Relaxed structures from a DFT study of these cases:
- a Si dangling bond (backed by three C) with added OH near the interface of SiO2 on the polar faces of 4H-SiC (model 2)
- a Si dangling bond (backed by three C) near the interface of SiO2 on the polar faces of 4H-SiC (model 2)

They can include metastable forms and reference structures, such as a clean host or a free molecule. Learned potentials proposed many of the starting structures, and made any amorphous part.

A periodic cell (C91H8O63Si119), relaxed in r2SCAN:
281
Lattice="11.0972 0 0 -0.4268 11.089 0 -0.5752 0.4311 25.8088" pbc="T T T"
C 1.585 0.621 0.674
C 9.679 1.32 0.656
C 3.685 2.868 0.695
C 8.817 4.26 0.726
C 5.817 5.07 0.697
C 2.79 5.799 0.718
C 7.068 10.177 0.677
C 4.118 10.984 0.685
C 6.683 2.064 0.763
C 0.701 3.563 0.803
C -0.187 6.507 0.773
C 7.955 7.256 0.764
C 4.961 7.996 0.75
C 1.957 8.738 0.768
C 10.097 9.477 0.772
Si 3.263 1.136 1.334
Si 0.281 1.825 1.339
Si 8.392 2.543 1.34
Si 5.398 3.313 1.313
Si 7.546 5.526 1.335
Si 4.508 6.289 1.339
Si 3.679 9.229 1.303
Si 0.706 9.99 1.336
Si 8.805 10.699 1.293
Si 6.251 0.355 1.35
Si 2.402 4.073 1.376
Si 10.505 4.78 1.399
Si 1.525 7.024 1.377
Si 9.651 7.757 1.369
Si 6.66 8.462 1.364
C 6.245 0.354 3.238
C 3.263 1.115 3.228
C 0.271 1.832 3.235
C 8.388 2.566 3.234
C 5.397 3.329 3.216
C 7.527 5.527 3.234
C 4.528 6.276 3.234
C 3.683 9.25 3.214
C 0.697 9.989 3.233
C 8.788 10.708 3.205
C 2.405 4.063 3.258
C 10.51 4.793 3.274
C 1.544 7.021 3.26
C 9.657 7.755 3.257
C 6.669 8.487 3.251
Si 1.554 0.613 3.868
Si 9.66 1.337 3.857
Si 6.674 2.088 3.853
Si 3.692 2.837 3.868
Si 0.696 3.56 3.881
Si 8.801 4.293 3.873
Si 5.815 5.047 3.858
Si 2.827 5.788 3.878
Si -0.16 6.526 3.884
Si 7.952 7.256 3.869
Si 4.956 8.006 3.855
Si 1.975 8.756 3.858
Si 10.084 9.487 3.853
Si 7.096 10.214 3.861
Si 4.109 10.964 3.858
C 9.665 1.348 5.745
C 6.668 2.096 5.743
C 5.814 5.043 5.747
C 4.954 8.003 5.741
C 1.974 8.752 5.747
C 10.089 9.489 5.742
C 7.099 10.226 5.744
C 4.106 10.968 5.747
C 1.553 0.617 5.758
C 3.688 2.833 5.76
C 0.698 3.566 5.769
C 8.802 4.298 5.758
C 2.827 5.783 5.76
C -0.153 6.525 5.764
C 7.954 7.256 5.752
Si 10.94 0.121 6.388
Si 7.954 0.871 6.368
Si 4.967 1.601 6.391
Si 1.981 2.338 6.4
Si 10.087 3.072 6.395
Si 7.094 3.817 6.393
Si 4.11 4.559 6.397
Si 1.125 5.294 6.403
Si 9.241 6.021 6.381
Si 6.239 6.767 6.371
Si 3.243 7.511 6.375
Si 0.268 8.255 6.386
Si 8.384 8.991 6.365
Si 5.385 9.731 6.365
Si 2.402 10.473 6.39
C 8.385 8.992 8.247
C 7.956 0.887 8.251
C 4.969 1.604 8.292
C 1.981 2.341 8.298
C 10.09 3.077 8.294
C 7.094 3.824 8.296
C 4.107 4.562 8.298
C 1.128 5.295 8.303
C 9.255 6.014 8.263
C 6.241 6.766 8.258
C 3.231 7.507 8.257
C 0.268 8.255 8.284
C 5.385 9.729 8.251
C 2.401 10.474 8.288
C -0.587 11.212 8.288
Si 7.975 7.246 8.838
Si 4.934 7.991 8.848
Si 7.104 10.249 8.83
Si 1.545 0.617 8.92
Si 9.656 1.357 8.916
Si 6.677 2.1 8.923
Si 3.689 2.837 8.926
Si 0.7 3.572 8.928
Si 8.807 4.305 8.923
Si 5.812 5.055 8.927
Si 2.829 5.795 8.936
Si -0.149 6.53 8.922
Si 1.975 8.746 8.911
Si 10.083 9.482 8.905
Si 4.116 10.96 8.903
C 7.983 7.239 10.684
C 4.925 7.98 10.702
C 7.109 10.257 10.676
C 1.539 0.621 10.813
C 9.653 1.354 10.815
C 6.684 2.098 10.828
C 3.691 2.84 10.818
C 0.699 3.58 10.821
C 8.803 4.31 10.823
C 5.809 5.052 10.834
C 2.829 5.802 10.85
C -0.146 6.538 10.825
C 1.985 8.752 10.802
C 10.084 9.479 10.801
C 4.123 10.959 10.792
Si 6.671 8.494 11.121
Si 6.272 0.352 11.412
Si 3.263 1.106 11.418
Si 10.511 4.814 11.448
Si 7.522 5.568 11.422
Si 9.64 7.75 11.425
Si 3.708 9.223 11.418
Si 0.703 9.971 11.436
Si 8.786 10.704 11.408
Si 0.252 1.864 11.454
Si 8.39 2.585 11.487
Si 5.398 3.317 11.479
Si 2.409 4.071 11.471
Si 4.539 6.294 11.483
Si 1.559 7.053 11.489
C 6.667 8.485 12.846
C 6.298 0.323 13.324
C 3.262 1.093 13.297
C 10.504 4.832 13.334
C 7.507 5.601 13.319
C 3.758 9.221 13.326
C 0.709 9.978 13.334
C 8.766 10.668 13.307
C 0.23 1.879 13.368
C 8.403 2.589 13.435
C 5.404 3.292 13.406
C 2.413 4.074 13.376
C 1.561 7.096 13.417
C 9.611 7.751 13.358
C 4.553 6.302 13.481
Si 7.045 9.981 13.844
Si 1.527 0.637 13.866
Si 7.781 7.435 13.858
Si 5.204 8.075 13.89
Si 10.077 9.464 13.887
Si 4.157 10.96 13.857
Si 9.643 1.264 14.02
Si 6.703 2.031 14.005
Si 3.674 2.796 13.973
Si 0.678 3.617 13.979
Si 8.793 4.385 13.958
Si 5.85 5.038 13.985
Si -0.174 6.556 13.967
Si 2.058 8.847 14.046
Si 2.803 5.817 14.051
C 6.684 8.511 15.166
O 1.414 0.606 15.486
O 9.961 9.417 15.517
O 4.237 10.94 15.486
O 6.77 1.894 15.637
O 3.599 2.647 15.599
O 0.683 3.849 15.637
O 8.682 4.582 15.594
O 6.059 5.009 15.621
O -0.051 6.405 15.604
O 9.705 0.906 15.658
O 2.499 5.739 15.693
O 2.262 9.232 15.681
H 1.117 1.385 15.965
Si 1.004 5.348 16.27
H 6.701 8.525 16.251
Si 7.393 4.848 16.545
Si 3.198 10.29 16.545
Si 9.591 10.611 16.516
Si 3.628 2.07 17.105
Si 6.649 2.166 17.227
O 3.09 0.535 17.342
O 7.565 6.111 17.515
O 8.311 10.205 17.453
O 7.231 3.622 17.558
O 4.1 9.496 17.621
O -0.284 10.73 17.563
O 5.119 2.112 17.686
O 0.822 5.454 17.867
O 2.75 3.113 17.989
O 7.48 1.2 18.178
O 5.777 7.671 18.492
O 0.744 1.803 18.817
Si 7.912 11.086 18.764
Si 6.923 6.623 18.902
Si 4.49 8.56 18.852
Si 0.147 0.354 18.999
O 3.251 7.569 19.085
Si 1.911 2.763 19.327
O 9.706 0.47 19.494
Si 0.538 5.388 19.465
O 8.099 7.452 19.611
O 6.369 5.452 19.909
O 10.107 5.768 19.873
O -0.501 8.362 19.945
O 7.051 10.366 19.913
O 1.063 3.962 19.979
O 0.657 10.671 20.071
O 3.797 5.253 20.274
Si 9.508 7.216 20.324
O 4.749 9.331 20.259
O 5.3 0.794 20.358
O 2.913 2.099 20.398
O 1.411 6.411 20.355
Si 2.989 6.645 20.37
Si 5.684 10.551 20.755
Si 5.232 4.828 20.894
Si 0.184 9.432 20.965
Si 4.339 1.848 21.106
O 5.209 3.222 21.08
O 3.484 7.379 21.718
O 1.384 8.843 21.848
O 9.188 7.433 21.906
O 10.119 9.893 22.001
O 6.017 10.617 22.345
O 5.374 5.422 22.404
O 3.973 1.203 22.552
Si 2.701 8.411 22.665
Si 9.334 8.759 22.832
O 3.542 9.72 23.09
O 7.979 9.376 23.415
Si 6.986 10.635 23.64
Si 3.091 11.179 23.625
O 8.142 0.988 23.771
Si 5.499 4.703 23.84
O 1.475 11.054 23.866
O 4.578 3.369 24.034
O 7.014 4.193 23.96
O -0.426 1.142 24.086
O 1.89 2.491 24.126
O 2.696 4.933 24.06
O 2.452 7.631 24.054
O 10.22 8.308 24.109
O 9.356 3.369 24.203
O 0.448 6.028 24.233
O 8.959 6.009 24.215
Si 1.088 1.155 24.624
Si 9.279 1.797 24.598
Si 3.068 3.464 24.655
Si 8.385 4.578 24.694
Si 1.991 6.224 24.693
Si 10.253 6.828 24.756
O 4.143 0.555 25.05
O 5.216 5.772 25.048
O 6.227 10.38 25.049
H 6.104 2.438 25.479
H 0.123 4.015 25.517
H 7.359 7.714 25.476
H 4.422 8.415 25.464
H 1.347 9.155 25.484
H 9.549 9.865 25.489

A periodic cell (C91H8O63Si119), relaxed in r2SCAN:
281
Lattice="11.0972 0 0 -0.4268 11.089 0 -0.5752 0.4311 25.8088" pbc="T T T"
C 1.589 0.62 0.675
C 9.683 1.32 0.656
C 3.688 2.867 0.695
C 8.82 4.261 0.726
C 5.82 5.07 0.699
C 2.793 5.799 0.718
C 7.073 10.177 0.679
C 4.122 10.983 0.69
C 6.686 2.064 0.764
C 0.704 3.563 0.804
C -0.184 6.508 0.772
C 7.958 7.255 0.764
C 4.964 7.996 0.75
C 1.961 8.738 0.769
C 10.1 9.477 0.771
Si 3.266 1.136 1.336
Si 0.285 1.825 1.341
Si 8.396 2.544 1.34
Si 5.401 3.312 1.315
Si 7.549 5.526 1.336
Si 4.511 6.289 1.339
Si 3.682 9.228 1.306
Si 0.709 9.99 1.336
Si 8.809 10.699 1.294
Si 6.255 0.354 1.352
Si 2.405 4.073 1.377
Si 10.509 4.78 1.399
Si 1.528 7.024 1.377
Si 9.654 7.757 1.369
Si 6.663 8.462 1.365
C 6.248 0.354 3.239
C 3.265 1.115 3.229
C 0.273 1.832 3.235
C 8.39 2.566 3.234
C 5.399 3.329 3.216
C 7.529 5.527 3.234
C 4.53 6.275 3.235
C 3.685 9.25 3.215
C 0.699 9.989 3.233
C 8.791 10.708 3.206
C 2.408 4.063 3.258
C 10.512 4.793 3.274
C 1.547 7.02 3.26
C 9.66 7.755 3.257
C 6.671 8.487 3.251
Si 1.556 0.613 3.869
Si 9.662 1.337 3.857
Si 6.676 2.088 3.853
Si 3.694 2.836 3.869
Si 0.699 3.559 3.881
Si 8.803 4.292 3.873
Si 5.817 5.046 3.858
Si 2.829 5.787 3.879
Si -0.158 6.526 3.884
Si 7.954 7.256 3.869
Si 4.958 8.006 3.856
Si 1.977 8.756 3.859
Si 10.087 9.487 3.853
Si 7.098 10.213 3.861
Si 4.111 10.964 3.859
C 9.666 1.348 5.744
C 6.669 2.096 5.742
C 5.815 5.043 5.747
C 4.955 8.002 5.742
C 1.975 8.752 5.747
C 10.091 9.489 5.742
C 7.101 10.225 5.743
C 4.107 10.968 5.747
C 1.554 0.617 5.759
C 3.689 2.832 5.76
C 0.7 3.565 5.769
C 8.803 4.297 5.757
C 2.829 5.783 5.76
C -0.151 6.525 5.763
C 7.955 7.255 5.751
Si 10.942 0.12 6.389
Si 7.955 0.87 6.366
Si 4.968 1.601 6.391
Si 1.982 2.338 6.401
Si 10.088 3.071 6.395
Si 7.095 3.817 6.392
Si 4.11 4.558 6.398
Si 1.126 5.293 6.403
Si 9.242 6.02 6.38
Si 6.24 6.767 6.37
Si 3.244 7.51 6.375
Si 0.269 8.254 6.386
Si 8.385 8.99 6.365
Si 5.386 9.731 6.365
Si 2.403 10.472 6.391
C 7.955 0.887 8.248
C 8.386 8.992 8.246
C 5.384 9.729 8.249
C 4.968 1.604 8.291
C 1.98 2.341 8.3
C 10.09 3.077 8.293
C 7.095 3.824 8.294
C 4.107 4.561 8.3
C 1.128 5.295 8.303
C 9.255 6.014 8.262
C 6.242 6.766 8.257
C 3.231 7.506 8.257
C 0.268 8.254 8.284
C 2.401 10.474 8.288
C -0.587 11.211 8.287
Si 7.975 7.246 8.836
Si 4.934 7.99 8.845
Si 7.104 10.249 8.826
Si 1.545 0.617 8.922
Si 9.656 1.357 8.913
Si 6.677 2.1 8.919
Si 3.687 2.835 8.93
Si 0.699 3.573 8.93
Si 8.808 4.305 8.922
Si 5.812 5.055 8.925
Si 2.828 5.793 8.937
Si -0.15 6.528 8.924
Si 1.974 8.746 8.911
Si 10.084 9.482 8.905
Si 4.115 10.961 8.903
C 7.983 7.239 10.683
C 4.924 7.98 10.698
C 7.109 10.256 10.67
C 1.538 0.622 10.816
C 9.65 1.355 10.808
C 6.682 2.099 10.822
C 3.688 2.837 10.824
C 0.697 3.581 10.822
C 8.803 4.31 10.821
C 5.809 5.053 10.831
C 2.827 5.8 10.849
C -0.148 6.537 10.826
C 1.983 8.753 10.803
C 10.086 9.479 10.8
C 4.121 10.96 10.794
Si 6.671 8.494 11.116
Si 6.273 0.353 11.404
Si 3.258 1.102 11.43
Si 7.522 5.568 11.421
Si 9.639 7.752 11.425
Si 3.708 9.222 11.412
Si 0.702 9.976 11.44
Si 8.786 10.704 11.402
Si 0.246 1.865 11.454
Si 8.388 2.585 11.481
Si 5.397 3.318 11.475
Si 2.404 4.069 11.477
Si 10.508 4.812 11.455
Si 4.537 6.294 11.478
Si 1.557 7.052 11.486
C 6.668 8.484 12.841
C 6.302 0.325 13.311
C 3.261 1.086 13.321
C 10.498 4.83 13.345
C 7.507 5.602 13.32
C 3.76 9.219 13.32
C 0.709 9.982 13.344
C 8.766 10.668 13.296
C 0.22 1.879 13.355
C 8.396 2.59 13.424
C 5.404 3.295 13.397
C 2.409 4.071 13.384
C 1.558 7.095 13.412
C 9.609 7.755 13.358
C 4.549 6.305 13.469
Si 7.048 9.982 13.835
Si 4.169 10.955 13.848
Si 1.513 0.648 13.9
Si 7.78 7.435 13.855
Si 5.206 8.072 13.881
Si 10.074 9.468 13.883
Si 9.633 1.268 14.013
Si 6.701 2.033 13.995
Si 3.677 2.798 13.97
Si 0.673 3.608 14.003
Si 8.785 4.378 13.964
Si 5.843 5.044 13.973
Si 2.801 5.817 14.049
Si -0.18 6.559 13.968
Si 2.058 8.845 14.027
C 6.684 8.511 15.161
O 1.241 0.874 15.475
O 9.966 9.444 15.514
O 4.31 10.895 15.48
O 9.604 0.905 15.647
O 6.755 1.899 15.628
O 3.655 2.658 15.598
O 0.675 3.892 15.644
O 8.641 4.537 15.605
O 6.032 5.042 15.611
O -0.055 6.438 15.607
O 2.502 5.767 15.692
O 2.272 9.247 15.673
H 1.631 0.449 16.245
H 6.703 8.524 16.246
Si 1.003 5.378 16.268
Si 7.349 4.834 16.544
Si 3.281 10.231 16.525
Si 9.565 10.64 16.501
Si 3.615 2.031 17.074
O 3.026 0.477 17.221
Si 6.62 2.132 17.22
O 7.571 6.085 17.52
O 8.314 10.199 17.462
O -0.287 10.766 17.532
O 7.092 3.625 17.561
O 4.149 9.496 17.649
O 5.097 1.936 17.679
O 0.839 5.487 17.869
O 2.771 3.064 17.99
O 7.522 1.228 18.17
O 5.791 7.647 18.51
Si 7.918 11.09 18.765
O 0.743 1.802 18.852
Si 6.942 6.601 18.91
Si 4.516 8.542 18.88
Si 0.149 0.351 18.992
O 3.259 7.572 19.095
Si 1.924 2.754 19.333
O 9.715 0.449 19.503
Si 0.556 5.396 19.464
O 8.116 7.44 19.607
O 6.394 5.437 19.926
O 10.123 5.757 19.883
O -0.485 8.346 19.939
O 7.047 10.375 19.907
O 1.095 3.972 19.966
O 0.674 10.646 20.035
O 3.817 5.254 20.269
Si 9.522 7.206 20.327
O 4.767 9.316 20.282
O 5.295 0.784 20.365
O 2.919 2.094 20.412
O 1.424 6.412 20.368
Si 3.002 6.641 20.379
Si 5.691 10.551 20.765
Si 5.245 4.821 20.901
Si 0.202 9.421 20.95
Si 4.345 1.843 21.117
O 5.217 3.215 21.085
O 3.501 7.371 21.727
O 1.407 8.845 21.835
O 9.198 7.435 21.905
O 10.143 9.889 21.989
O 5.378 5.417 22.408
O 6.029 10.619 22.351
O 3.983 1.199 22.563
Si 2.713 8.408 22.666
Si 9.352 8.764 22.828
O 3.552 9.716 23.097
O 8.002 9.391 23.41
Si 6.999 10.639 23.643
Si 3.097 11.174 23.632
O 8.146 0.997 23.772
Si 5.504 4.7 23.845
O 1.481 11.051 23.869
O 4.582 3.366 24.037
O 7.02 4.19 23.962
O -0.421 1.142 24.086
O 1.895 2.488 24.126
O 2.701 4.931 24.06
O 2.448 7.63 24.054
O 10.234 8.308 24.105
O 9.364 3.373 24.205
O 0.449 6.022 24.233
O 8.96 6.012 24.214
Si 1.093 1.154 24.625
Si 9.286 1.801 24.599
Si 3.072 3.463 24.657
Si 8.391 4.58 24.695
Si 1.992 6.221 24.693
Si 10.257 6.828 24.755
O 5.221 5.77 25.05
O 6.24 10.378 25.05
O 4.15 0.551 25.055
H 6.107 2.437 25.48
H 0.127 4.015 25.518
H 7.362 7.713 25.476
H 4.425 8.416 25.464
H 1.351 9.155 25.484
H 9.551 9.866 25.489

A periodic cell (C91H8O63Si119), relaxed in HSE06:
281
Lattice="11.0972 0 0 -0.4268 11.089 0 -0.5752 0.4311 25.8088" pbc="T T T"
C 1.585 0.624 0.692
C 9.678 1.32 0.669
C 3.684 2.871 0.715
C 8.815 4.261 0.744
C 5.816 5.073 0.705
C 2.789 5.803 0.734
C 7.071 10.176 0.675
C 4.117 10.983 0.694
C 6.682 2.067 0.78
C 0.699 3.565 0.818
C -0.189 6.509 0.788
C 7.954 7.256 0.782
C 4.959 7.998 0.768
C 1.958 8.74 0.787
C 10.097 9.477 0.787
Si 3.264 1.137 1.348
Si 5.398 3.317 1.33
Si 3.678 9.231 1.324
Si 8.803 10.698 1.306
Si 6.251 0.353 1.359
Si 0.28 1.827 1.354
Si 8.392 2.543 1.355
Si 2.399 4.076 1.391
Si 10.504 4.781 1.414
Si 7.543 5.527 1.352
Si 4.509 6.291 1.355
Si 1.523 7.027 1.393
Si 9.65 7.758 1.387
Si 6.66 8.465 1.377
Si 0.705 9.992 1.352
C 6.244 0.354 3.245
C 3.262 1.116 3.239
C 0.269 1.833 3.245
C 8.386 2.566 3.244
C 5.395 3.331 3.228
C 7.524 5.527 3.246
C 4.525 6.276 3.247
C 3.681 9.252 3.228
C 0.695 9.991 3.245
C 8.786 10.709 3.214
C 2.402 4.065 3.27
C 10.507 4.794 3.286
C 1.542 7.022 3.272
C 9.656 7.756 3.27
C 6.668 8.489 3.261
Si 1.553 0.615 3.876
Si 9.658 1.338 3.864
Si 6.671 2.089 3.859
Si 3.69 2.838 3.876
Si 0.694 3.561 3.889
Si 8.798 4.293 3.881
Si 5.813 5.048 3.868
Si 2.824 5.789 3.887
Si -0.162 6.527 3.893
Si 7.949 7.257 3.877
Si 4.954 8.007 3.863
Si 1.972 8.758 3.868
Si 10.082 9.489 3.86
Si 7.094 10.215 3.868
Si 4.108 10.966 3.867
C 9.662 1.349 5.748
C 6.664 2.097 5.745
C 4.951 8.003 5.746
C 10.086 9.491 5.746
C 7.096 10.226 5.747
C 1.55 0.619 5.763
C 3.684 2.833 5.765
C 0.695 3.566 5.774
C 8.799 4.298 5.761
C 5.81 5.044 5.753
C 2.824 5.783 5.765
C -0.155 6.526 5.768
C 7.95 7.256 5.756
C 1.97 8.753 5.752
C 4.103 10.97 5.751
Si 10.938 0.121 6.391
Si 7.95 0.872 6.367
Si 4.963 1.602 6.393
Si 1.977 2.339 6.404
Si 10.083 3.072 6.396
Si 7.09 3.818 6.394
Si 4.106 4.559 6.401
Si 1.121 5.294 6.406
Si 9.238 6.021 6.381
Si 6.236 6.768 6.372
Si 3.238 7.511 6.376
Si 0.265 8.255 6.388
Si 8.381 8.991 6.365
Si 5.381 9.732 6.366
Si 2.399 10.474 6.392
C 7.951 0.889 8.244
C 8.382 8.993 8.243
C 5.379 9.73 8.246
C 4.964 1.605 8.29
C 1.976 2.342 8.299
C 10.086 3.077 8.291
C 7.09 3.825 8.292
C 4.103 4.561 8.299
C 1.123 5.295 8.301
C 9.251 6.014 8.259
C 6.237 6.766 8.254
C 3.224 7.506 8.254
C 0.263 8.254 8.281
C 2.396 10.475 8.286
C -0.591 11.212 8.286
Si 7.972 7.246 8.828
Si 4.928 7.991 8.836
Si 7.1 10.251 8.817
Si 1.54 0.617 8.918
Si 9.651 1.357 8.908
Si 6.673 2.101 8.915
Si 3.683 2.836 8.926
Si 0.694 3.574 8.926
Si 8.803 4.306 8.917
Si 5.808 5.055 8.921
Si 2.823 5.794 8.932
Si -0.155 6.529 8.919
Si 1.969 8.747 8.905
Si 10.079 9.483 8.9
Si 4.11 10.962 8.897
C 7.981 7.239 10.671
C 4.918 7.979 10.685
C 7.105 10.259 10.658
C 1.533 0.623 10.81
C 9.645 1.355 10.8
C 6.677 2.1 10.814
C 3.683 2.837 10.818
C 0.692 3.582 10.815
C 8.797 4.311 10.812
C 5.803 5.053 10.824
C 2.822 5.8 10.841
C -0.153 6.538 10.819
C 1.978 8.754 10.794
C 10.081 9.48 10.791
C 4.116 10.961 10.785
Si 6.666 8.495 11.091
Si 6.269 0.353 11.392
Si 3.254 1.103 11.419
Si 0.241 1.866 11.444
Si 10.502 4.813 11.445
Si 7.517 5.57 11.409
Si 9.634 7.754 11.415
Si 3.704 9.222 11.397
Si 0.697 9.975 11.43
Si 8.781 10.705 11.39
Si 8.383 2.586 11.471
Si 5.393 3.318 11.466
Si 2.4 4.069 11.468
Si 4.531 6.296 11.467
Si 1.552 7.052 11.474
C 6.663 8.485 12.814
C 6.299 0.323 13.295
C 3.257 1.084 13.308
C 0.215 1.881 13.341
C 10.491 4.831 13.332
C 7.502 5.607 13.303
C 9.602 7.757 13.345
C 3.757 9.215 13.299
C 0.704 9.98 13.33
C 8.759 10.669 13.282
C 8.392 2.592 13.408
C 5.4 3.296 13.386
C 2.406 4.07 13.372
C 4.541 6.308 13.448
C 1.551 7.096 13.394
Si 7.773 7.438 13.829
Si 7.043 9.98 13.809
Si 4.166 10.949 13.826
Si 1.508 0.647 13.88
Si 8.774 4.38 13.949
Si -0.185 6.56 13.95
Si 5.204 8.072 13.852
Si 10.067 9.471 13.87
Si 9.629 1.269 13.995
Si 6.698 2.033 13.975
Si 3.673 2.795 13.959
Si 0.668 3.61 13.986
Si 5.837 5.051 13.951
Si 2.794 5.818 14.029
Si 2.056 8.842 14.005
C 6.68 8.511 15.124
O 1.234 0.862 15.452
O 9.957 9.455 15.5
O 4.312 10.875 15.455
O 9.604 0.91 15.625
O 6.761 1.895 15.605
O 3.652 2.645 15.587
O 0.668 3.898 15.623
O 8.617 4.542 15.588
O 6.019 5.067 15.585
O -0.06 6.44 15.587
O 2.279 9.229 15.647
O 2.493 5.769 15.669
H 1.659 0.461 16.216
Si 0.996 5.382 16.246
H 6.698 8.524 16.208
Si 7.326 4.842 16.523
Si 3.286 10.209 16.498
Si 9.563 10.654 16.486
Si 3.623 2.002 17.055
O 3.024 0.453 17.184
Si 6.62 2.129 17.194
O 8.31 10.224 17.449
O 7.042 3.635 17.53
O 7.551 6.077 17.517
O -0.297 10.78 17.525
O 5.105 1.882 17.647
O 4.149 9.477 17.626
O 0.832 5.487 17.846
O 2.794 3.021 17.992
O 7.551 1.266 18.151
O 5.803 7.652 18.523
Si 7.921 11.116 18.75
O 0.757 1.787 18.875
Si 6.94 6.59 18.915
Si 4.527 8.549 18.872
Si 0.144 0.344 18.991
O 3.277 7.576 19.096
Si 1.94 2.74 19.335
Si 0.567 5.392 19.442
O 9.713 0.458 19.499
O 8.127 7.41 19.607
O 1.118 3.974 19.939
O 6.393 5.436 19.939
O 10.138 5.738 19.883
O -0.488 8.322 19.949
O 7.04 10.411 19.889
O 0.652 10.622 20.032
O 3.826 5.268 20.287
O 1.435 6.412 20.34
Si 9.527 7.178 20.333
O 4.772 9.342 20.262
O 5.299 0.805 20.391
O 2.923 2.1 20.434
Si 3.007 6.651 20.377
Si 5.696 10.568 20.763
Si 5.247 4.831 20.921
Si 0.185 9.405 20.955
Si 4.344 1.855 21.144
O 5.211 3.228 21.114
O 3.488 7.39 21.725
O 1.388 8.842 21.849
O 9.195 7.409 21.908
O 10.122 9.865 21.989
O 6.038 10.616 22.349
O 5.379 5.426 22.428
O 3.982 1.206 22.586
Si 2.698 8.413 22.672
Si 9.335 8.74 22.828
O 3.531 9.724 23.101
O 7.984 9.366 23.404
Si 7.003 10.628 23.645
Si 3.087 11.18 23.647
O 8.161 0.977 23.779
Si 5.5 4.708 23.864
O 1.475 11.065 23.886
O 7.012 4.198 23.981
O -0.417 1.158 24.102
O 1.899 2.495 24.149
O 4.576 3.38 24.061
O 2.694 4.938 24.083
O 2.445 7.63 24.058
O 10.21 8.299 24.114
O 9.347 3.368 24.218
O 8.96 6.003 24.233
O 0.446 6.029 24.254
Si 1.092 1.165 24.644
Si 9.283 1.798 24.612
Si 3.068 3.474 24.679
Si 8.384 4.577 24.713
Si 1.987 6.229 24.71
Si 10.25 6.825 24.772
O 4.141 0.528 25.075
O 5.218 5.767 25.075
O 6.258 10.379 25.061
H 6.1 2.448 25.496
H 0.12 4.019 25.533
H 7.361 7.712 25.495
H 4.416 8.418 25.483
H 1.35 9.157 25.503
H 9.552 9.858 25.506
